r2SCAN+rVV10 gives orthorhombic MoTiBC [Cmcm, #63] a mass per unit volume of 6.70 g/cm³, an energy relative to competing phases of -15 meV/atom, a cohesive energy of 7.02 eV/atom and a total DOS at the Fermi energy of 0.29 per eV per atom.
r2SCAN meta-GGA predicts that tetragonal Sn2Pt2La [P4/nmm, #129] has a mass per unit volume of 11.19 g/cm³, an energy relative to competing phases of 15 meV/atom, a cohesive energy of 5.34 eV/atom and a total DOS at the Fermi energy of 0.53 per eV per atom.